Computed values

Compound	Symmetry	Case	Functional	Density of states within about 0.2 eV of the Fermi level [states/eV per atom]	Mean Fermi velocity [10⁵ m/s]
RuZr2N	Immm	on the lattice of TiZr2N	LDA	1.003	2.351